First-principles data

formula & symmetry & method & result \\
\hline
ZnPtRh$_2$ & I$\bar{4}$m2 & r2SCAN & DOS at E$_F$ with SOC 0.73 per eV per atom; cohesive energy per atom with spin-orbit coupling (SOC) 4.54 eV/atom \\
C26H38Ge2N4 & P-1 & r²SCAN+rVV10 & computed E$_g$^dir 2.79 eV \\